As measured, Fe2O3 (R-3c) has a band gap of 2.1 eV (hematite, n-type). At the r2SCAN+rVV10 level, rhombohedral Fe$_{2}$O$_{3}$ (ferric oxide) (#167) shows a computed VBM–CBM gap of 0.31 eV.
At the PET-OMat-S (machine-learned potential) level, orthorhombic CoZnTi$_{4}$N$_{2}$ (#38) (+2.4% biaxial strain parallel to (010), zero out-of-plane strain) shows an E$_{strained}$ − E$_{unstrained}$ of 16.70 meV per atom and an average of the two in-plane principal stresses (tension taken as positive) of 8.688 GPa.
At the r2SCAN level, monoclinic Ca$_{4}$SOF$_{4}$ (#12) shows a formation energy from the elements of -3.58 eV/atom.
According to HSE06, tetragonal RhIrBaB$_{2}$ (#119) has an electronic DOS in a window of about ±0.2 eV centered on the Fermi energy of 0.143 states/eV per atom, a G$_{H}$ of 63.70 GPa, a VRH Young's modulus of 158.8 GPa, a c$_{11}$ of 294.7 GPa, a c$_{12}$ of 96.89 GPa and a c$_{13}$ of 29.07 GPa.
At the HSE06+D3(BJ) level, trigonal Mo$_{3}$HfS$_{5}$Te$_{3}$ (#156) shows an electronic DOS in a window of about ±0.4 eV centered on the Fermi energy of 0.140 states/eV per atom, a spin polarization ratio near the Fermi energy of 19.46 %, a G$_{H}$ of 41.01 GPa, a VRH Young's modulus of 102.2 GPa, a c$_{11}$ of 175.8 GPa and a c$_{12}$ of 72.18 GPa.
At the PBEsol level, trigonal InGeAlTe$_{3}$ (#156) shows an intrinsic resistivity at 300 K of 67.2 μΩ·cm.
At the optB88-vdW level, monoclinic SrBa$_{3}$I$_{4}$Br$_{4}$ (#6) (remark: doubtful: it includes the strain energy of another functional's geometry) shows an excess enthalpy over a mechanical mixture of Pnma BaIBr and Pnma SrIBr of 3.555 meV per atom.
According to r2SCAN, tetragonal Ta$_{2}$ZrNbGe$_{2}$ (#107) has a formation energy from the elements of -0.56 eV/atom.
At the HSE06 level, tetragonal La$_{2}$SrS$_{2}$F$_{4}$ (#139) ((001) in-plane biaxial strain of +1%) (remark: without LO-TO splitting) shows an ω$_{max}$(Γ) of 374 cm^-1.
According to PBEsol+DMFT, Na2Fe2OTe2 (I4/mmm) has a largest long-lived d-shell local moment in the paramagnetic state of 3.405 μB and a max. instantaneous d moment of 3.468 μB.
According to rVV10, IF3 (Cmc21) (at 4 GPa) has a computed VBM–CBM gap of 1.00 eV.
According to SevenNet-0 (machine-learned potential), NiIr7 (Fm-3m) (remark: without LO-TO splitting) has an ω$_{max}$(Γ) of 155 cm^-1.